DFT results

At the r²SCAN level, monoclinic VMn₂Na₂Se₆ (space group C2/m) shows an average QTAIM atomic volume of Na of 9.8 Å3, an average QTAIM atomic volume of Mn of 10.7 Å3, an average QTAIM atomic volume of V of 10.8 Å3 and an average QTAIM atomic volume of Se of 32.4 Å3.
According to r²SCAN, tetragonal Al₅Ir₄Ti (space group P4/mmm) has a shear elastic modulus of 114 GPa, a Young's modulus of 287 GPa, a Poisson's ratio σ of 0.26, a ρ_calc of 11.3 g/cm3, a modulus of hydrostatic compression of 195 GPa and a Ranganathan–Ostoja-Starzewski anisotropy index of 0.69.
At the r²SCAN level, rhombohedral Fe₉Mo₂Sc (space group R-3m) shows a shear elastic modulus of 93.2 GPa, a Young's modulus of 236 GPa, a Poisson's ratio σ of 0.26, a ρ_calc of 7.73 g/cm3, a modulus of hydrostatic compression of 167 GPa and a Ranganathan–Ostoja-Starzewski anisotropy index of 0.08.
At the r2SCAN+U level, BiMoF6 (space group R-3) shows a VB effective density of states at 300 K of 2.5e+20 cm⁻³, a ΔE to next VB (same spin) of 0.05 eV and an E_VBM − E_VBM(opposite spin) of 1.87 eV.
At the r²SCAN level, tetragonal SnTiLa (space group P4/nmm) shows a saturation magnetic polarisation Js of 0.051 T and a spin polarization at EF of 9 %.
According to r2SCAN+rVV10, triclinic C₁₅H₁₄F₂O₃S (space group P-1) has an effective mass of electrons at an angle of 7° to the crystallographic b axis of 12 m0 and a conduction-band effective mass 7° off the bc-plane normal of 24 m0.
At the r²SCAN level, tetragonal CoNi₂Ge (space group I4/mmm) shows an atomic volume of 11 Å^3/atom.
At the HSE06 level, BaAgScSe3 (space group P21/m) shows a calculated energy gap of 1.4 eV.
According to r²SCAN, monoclinic Ta₂Zn₂CuO₈ (space group C2/c) has a cohesive energy per atom with spin-orbit coupling (SOC) of 5.69 eV/atom.
At the r²SCAN level, monoclinic Ru₃Hf₂Si₄ (space group C2/c) shows a Hf 5d orbital occupancy per atom of 3.2, a centre of gravity of the occupied Hf 5d states with respect to the Fermi energy of -3.30 eV, a Ru 4d orbital occupancy per atom of 7.5, a centre of gravity of the occupied Ru 4d states with respect to the Fermi energy of -3.42 eV, a Si 3p orbital occupancy per atom of 2.7 and a centre of gravity of the occupied Si 3p states with respect to the Fermi energy of -4.72 eV.
According to r2SCAN+rVV10, monoclinic RhTeI (space group C2/m) has a shortest Rh–Te distance of 2.59 Å and a shortest Rh–I distance of 2.78 Å.
At the r²SCAN level, tetragonal CuYAsO (space group P4/nmm) shows a bulk modulus B0 of 88 GPa.
According to r2SCAN+U, Ca4NiO6 (space group R-3c) has an average QTAIM atomic volume of Ca of 11.5 Å3, an average QTAIM atomic volume of Ni of 6.8 Å3 and an average QTAIM atomic volume of O of 13.3 Å3.
According to r²SCAN, cubic ZnIrRhFe (space group F-43m) has an absorption cross section per unit volume of a small sphere in water from 400 to 700 nm of 9.3 μm²/μm³ and an absorption cross section per unit volume of a small sphere in water from 700 to 1350 nm of 3.9 μm²/μm³.
According to r²SCAN, tetragonal Zn₃AuLa (space group I4mm) has a perceptual lightness L* of 81, a CIE 1976 a* coordinate of -1, a CIELAB b* of 6 and a C* value in CIELAB color space of 6.
According to r²SCAN, tetragonal ZnCu₂ (space group I4₁/amd) has an average QTAIM atomic volume of Cu of 12.2 Å3 and an average QTAIM atomic volume of Zn of 12.0 Å3.